DFT results

[DFT (r2SCAN)] Ba5SrZrO8 [Immm] (remark: doubtful: two programs disagree under PBEsol): formation energy = -3.06 eV/atom
[DFT (r2SCAN)] rhombohedral Sn3Ge3Si2 [#160], neutral vacancy on the Si sublattice (site 2 of 2), simulation box of 32 atoms (remark: doubtful: a label or description may not fit the structure that was computed): average nearest-neighbor outward relaxation at the defect site = -0.490 Å
[DFT (r2SCAN)] LaPd4Zn8 [C2/m], Cd substituting for Zn (14-fold site), 1 in 16: substitutional energy = 0.14 eV
[PET-OMat-S+D3(BJ) (machine-learned potential)] RbSrSb [P4/nmm]: cell volume per atom = 44.2 Å³ per atom
[hybrid DFT (HSE06)] trigonal francium potassium hydride (FrK2H3) [#164], (11-20) surface, t_film = 4.1 Å: calculated minimum direct energy gap = 3.254 eV
[r2SCAN+D3(BJ)] trigonal Hf4SSe5Te2 [#156]: a = 3.778 Å, lattice constant c = 25.30 Å
[DFT (PBEsol)] tetragonal radium magnesium fluoride (Ra2MgF6) [#139], neutral vacancy on the F sublattice (2-fold site), simulation box of 45 atoms: net spin magnetisation per cell = 1 Bohr magnetons, largest single-site spin moment (m_max) = 0.019 Bohr magnetons
[r2SCAN+rVV10] trigonal intermetallic Fe2Co2PtNi [#164]: total magnetic moment per atom = 1.81 μ_B/atom
[DFT (LDA)] gahnite (zinc aluminate), Sc atom occupying an Al lattice site, 1 out of 16 (remark: doubtful: it includes the strain energy of another functional's geometry): substitutional energy = -0.55 eV
[r2SCAN+D3(BJ)-ATM+SOC] (1 0 1)-oriented tetragonal intermetallic Y8Ti surface [#139], t_film = 8.8 Å: work function φ = 2.82 eV
[r2SCAN+SOC] (10-10)-oriented hexagonal intermetallic SrPd2Ga surface [#194], t_film = 3.8 Å (remark: doubtful: it includes the strain energy of another functional's geometry): surface formation energy = 1.28 J/m2
[PET-OMat-S (machine-learned potential)] monoclinic intermetallic La5Ir2Zn5 [#12] (remark: without LO-TO splitting): maximum zone-center phonon frequency (no LO-TO splitting) = 199 1/cm
[DFT (LDA)] rhombohedral zinc lead fluoride (ZnPbF6) [#148], Au atom occupying a Zn lattice site, 1 out of 4: net spin magnetisation per cell = 1.068 Bohr magnetons, largest single-site spin moment (m_max) = 0.628 Bohr magnetons
[r2SCAN+D3(BJ)] (1 0 0)-oriented monoclinic intermetallic Pd3Au8 surface [#12], t_film = 8.6 Å: work function φ = 5.19 eV
[DFT (r2SCAN)] cubic intermetallic CaLaCo4 [#216], neutral Ca-on-Co antisite, simulation box of 24 atoms: average nearest-neighbor outward relaxation at the defect site = 0.204 Å, max. displacement of host atoms = 0.442 Å
[GAM] monoclinic Cd3Zn2Te3Se2 [#8]: average electron effective mass = 0.06 m_e